{"compound": "Pm-3m VTc(110) on I-42d AgGaSe2(101), fit 2", "method": "r2SCAN+rVV10 with HSE06 band edges", "remark": "this method failed a lab check: a barrier's change between two metals on one substrate", "φBn [eV]": 0.383, "φBp [eV]": 1.01}